First-principles data

K2NiF4-type Sr2SnO4 (I4/mmm) was studied in r2SCAN, where its magnetic moment equals 0.00 Bohr magnetons per atom. ScSn3Bi5 (P3m1) was studied in r2SCAN+rVV10, where its magnetic moment equals 0.00 Bohr magnetons per atom. Within r2SCAN+U, VAs2O4 (P42/mbc) is found to have a magnetic moment of 0.00 Bohr magnetons per atom. Zn11Sn3Ge4Sb2Te10 (I-4m2) was studied in PBEsol, where its magnetic moment equals 0.00 Bohr magnetons per atom.